(110) TiTaN2 surface [P4/mmm], TiTaN2-terminated, with TiTaN2 beneath by r2SCAN meta-GGA → γ_surf 1.34 J/m^2
(001) C12H12Br3N2Sb surface [P-1], Br-terminated, with 2 H beneath by r2SCAN+rVV10 → γ_surf 0.13 J/m^2
MgV2O6 [C2/c], (11-1) surface, ending in O over V by r2SCAN meta-GGA → γ_surf 0.56 J/m^2
(100) V2Se surface [C2/m], Se-terminated, with V beneath by r2SCAN meta-GGA → γ_surf 0.95 J/m^2
(100) ZnBeTe2 surface [Pmn21], ZnBeTe2-terminated, with ZnBeTe2 beneath by r2SCAN+rVV10 → γ_surf 0.41 J/m^2
(021) DyNiGa2 surface [Cmcm], Dy-terminated, with Ga beneath by r2SCAN meta-GGA → γ_surf 1.46 J/m^2
(104) Fe3NiAl4 surface [P4/mmm], Fe3NiAl4-terminated, with Fe3NiAl4 beneath by r2SCAN meta-GGA → γ_surf 1.61 J/m^2
ScCrO3 [Pnma], (001) surface, ending in O over 2 O and Sc by r2SCAN+U → γ_surf 2.05 J/m^2
(0001) Ca3Pt7Al2 surface [R-3m], terminated by a half-occupied layer of Pt, with Ca beneath by r2SCAN meta-GGA → γ_surf 1.32 J/m^2
(131) Mg6SeS5 surface [C2/m], Mg6SeS5-terminated, with Mg6SeS5 beneath by r2SCAN meta-GGA → γ_surf 0.47 J/m^2
(001) Ca5Se4S surface [Immm], terminated by a half-occupied layer of CaS, with CaSe beneath by r2SCAN+rVV10 → γ_surf 0.91 J/m^2
(114) Sr2Cr3As2O2 surface [I4/mmm], terminated by a half-occupied layer of Cr, with SrAs beneath by r2SCAN meta-GGA → γ_surf 1.20 J/m^2